Computed values

compound & symmetry & theory & result \\
\hline
Ca$_2$ZnHfS$_5$ & #36 & r2SCAN & elastic constant (C44) 23.9 GPa; elastic constant (C55) 32.5 GPa; elastic constant (C66) 32.4 GPa \\
Ca2RhAl3 & P63/mmc & r2SCAN & elastic constant (C11) 132 GPa; elastic constant (C12) 38.1 GPa; elastic constant (C13) 46.6 GPa; elastic constant (C33) 173 GPa; elastic constant (C44) 56.7 GPa \\
HfRuIrGa & F-43m & r2SCAN & elastic constant (C11) 381 GPa; elastic constant (C12) 158 GPa; elastic constant (C44) 120 GPa \\
Ag3AsO4 & R3c & r2SCAN & elastic constant (C11) 89.8 GPa; elastic constant (C12) 66.1 GPa; elastic constant (C13) 74.7 GPa; elastic constant (C33) 93.5 GPa; elastic constant (C44) 16.9 GPa; elastic constant (C14) 3.2 GPa \\
Sc$_4$SiTe$_2$Se & #10 & r2SCAN & elastic constant (C46) 16.1 GPa \\
KGdMo2O8 & P-1 & r2SCAN & elastic constant (C24) 5.5 GPa; elastic constant (C25) -5.1 GPa; elastic constant (C26) -1.1 GPa; elastic constant (C34) 3.2 GPa; elastic constant (C35) -7.4 GPa; elastic constant (C36) -4.5 GPa \\
ZrTeS$_4$ & #10 & r2SCAN+rVV10 & elastic constant (C46) -4.6 GPa \\
BaLa$_8$Co$_4$ & #87 & r2SCAN & elastic constant (C11) 34.4 GPa; elastic constant (C12) 23.6 GPa; elastic constant (C13) 26.3 GPa; elastic constant (C33) 48.5 GPa; elastic constant (C44) 12.2 GPa; elastic constant (C66) 14.8 GPa \\
Rb$_2$Fe(SO$_4$)$_2$·6H$_2$O & #14 & r2SCAN+U & elastic constant (C11) 37.7 GPa; elastic constant (C12) 21.8 GPa; elastic constant (C13) 21.6 GPa; elastic constant (C22) 44.8 GPa; elastic constant (C23) 16.1 GPa; elastic constant (C33) 38.6 GPa \\
Cr2B & C2/m & r2SCAN & elastic constant (C11) 553 GPa; elastic constant (C12) 187 GPa; elastic constant (C13) 201 GPa; elastic constant (C22) 488 GPa; elastic constant (C23) 179 GPa; elastic constant (C33) 531 GPa \\
ZrMoGe & Pnma & r2SCAN & elastic constant (C44) 109 GPa; elastic constant (C55) 93.6 GPa; elastic constant (C66) 134 GPa \\
Ta$_2$NbMo & #123 & r2SCAN & elastic constant (C11) 307 GPa; elastic constant (C12) 168 GPa; elastic constant (C13) 159 GPa; elastic constant (C33) 291 GPa; elastic constant (C44) 37.3 GPa; elastic constant (C66) 30.6 GPa \\